DFT results

a-SiAlON (34.4 at.% Si, 1.8 at.% Al, 48.5 at.% O and 15.3 at.% N) / r2SCAN with HSE06's shift (remark: a learned potential made the glass) / calculated Tauc gap energy ET 5.598 eV / refractive index at a wavelength of 633 nm 1.611
amorphous Sn54Ga37Si9 oxide / r2SCAN with HSE06's shift (remark: a learned potential made the glass) / calculated Tauc gap energy ET 2.673 eV / refractive index at a wavelength of 633 nm 1.970
amorphous Ge25Sb9Te40Se26 / r2SCAN with HSE06's shift (remark: a learned potential made the glass; this method failed a lab check: Tauc gap, between like materials) / calculated Tauc gap energy ET 0.924 eV
amorphous Al69Zr17Mg14 oxide / r2SCAN with HSE06's shift (remark: a learned potential made the glass) / calculated Tauc gap energy ET 5.715 eV / refractive index at a wavelength of 633 nm 1.780
amorphous Nb44Si34Ti22 oxide / r2SCAN with HSE06's shift (remark: a learned potential made the glass) / calculated Tauc gap energy ET 4.295 eV / refractive index at a wavelength of 633 nm 1.954
amorphous aluminum tantalum zirconium scandium oxide (Ta/(Al+Ta+Zr+Sc) = 0.13, Zr/(Al+Ta+Zr+Sc) = 0.1, Sc/(Al+Ta+Zr+Sc) = 0.08) / r2SCAN with HSE06's shift (remark: a learned potential made the glass) / calculated Tauc gap energy ET 5.162 eV / refractive index at a wavelength of 633 nm 1.858
a-Te-Ge-Sb-As (14 at.% Ge, 14 at.% Sb and 8 at.% As, balance Te) / r2SCAN with HSE06's shift (remark: a learned potential made the glass; this method failed a lab check: Tauc gap, between like materials) / calculated Tauc gap energy ET 0.691 eV
amorphous silicon calcium oxide (Ca/(Si+Ca) = 0.27) / r2SCAN with HSE06's shift (remark: a learned potential made the glass) / calculated Tauc gap energy ET 6.544 eV / refractive index at a wavelength of 633 nm 1.571